Q: What does r2SCAN give for IrSnBi (space group #216)?
A: The unscreened Drude plasma energy is 5.32 eV, the lowest plasmon energy is 15.75 eV, the −ε_1/ε_2 at 633 nm is 0.00, the solar absorptivity of the opaque material is 43 %, the luminous transmittance T_lum for a 10 nm thin film is 24 % and the average imaginary part of the interband relative permittivity (800–2500 nm) is 22.

Q: What does r2SCAN give for Pt₆AuIn (space group #123)?
A: The electronic density of states N(E_F) with SO coupling is 0.84 per eV per atom.